Simulation summary

Compound, Space group, System, Functional, E_form [eV/atom]
Ti₂PSe₂, R-3m, "2D slab, 1 layer", rVV10, -1.03